Task: estimate the r2SCAN+rVV10 result for C<sub>35</sub>H<sub>24</sub>N<sub>2</sub>O<sub>14</sub>Rh<sub>2</sub> (P-1).
Answer: heat of formation -0.36 eV atom⁻¹

Q: What does r2SCAN+rVV10 give for UHg<sub>3</sub>Se<sub>2</sub>Cl<sub>6</sub> (C2/m)?
A: The U-projected spin moment magnitude from a calculation with spin-orbit coupling is 1.75 μ_B and the total spin magnetization with SOC is 1.88 μB per formula unit.

Q: What does r2SCAN+U give for Cu<sub>4</sub>NaF<sub>8</sub> (C2/m)?
A: The density of electronic states at ε<sub>F</sub> is 0.95 per eV per atom.

Q: What does DFT-r2SCAN give for CuIrSr<sub>2</sub>N (P4/mmm)?
A: The absorption cross section per unit volume of a small sphere in water from 400 to 700 nm is 22 μm²/μm³ and the absorption cross section per unit volume of a small sphere in water from 700 to 1350 nm is 6.1 μm²/μm³.

Task: estimate the DFT-r2SCAN result for Ti<sub>4</sub>Gd<sub>2</sub>O<sub>11</sub> (C2/c).
Answer: energy offset ΔE to the next same-spin valence band 0.00 eV

Q: What does DFT-r2SCAN give for IrHoSi (Pnma)?
A: The Ho 5d electron count per atom (filled states) is 2.2, the normalized first moment of the occupied Ho 5d projected density of states about E<sub>F</sub> is -2.95 eV, the Ir 5d electron count per atom (filled states) is 8.0, the normalized first moment of the occupied Ir 5d projected density of states about E<sub>F</sub> is -3.25 eV, the Si 3p electron count per atom (filled states) is 2.9 and the normalized first moment of the occupied Si 3p projected density of states about E<sub>F</sub> is -3.76 eV.

Q: What does r2SCAN+rVV10 give for C<sub>7</sub>H<sub>10</sub>N<sub>2</sub>O (Pca2<sub>1</sub>)?
A: The electric field gradient (EFG) V<sub>zz</sub> at oxygen nuclei is 15.6 ×10²¹ V/m², the quadrupole asymmetry parameter for oxygen is 0.98, the abs(C<sub>Q</sub>) for O is 9.63 MHz and the highest O NQR frequency is 2.56 MHz.

Task: estimate the DFT-r2SCAN result for NaSi<sub>17</sub> type-II silicon clathrate.
Answer: shortest Si–Si distance 2.34 Å and shortest Na–Si bond length 3.91 Å